DFT results

- SnSc3O (space group P4/mbm, #127), (101) slab, 12.7 Å film: HSE06 density of states within about 0.2 eV of the Fermi level 0.541 states/eV per atom